[r²SCAN] MnTi₃Co₄ [Im-3m]: lowest zone-center optical phonon frequency (negative if imaginary) = 166.8 cm⁻¹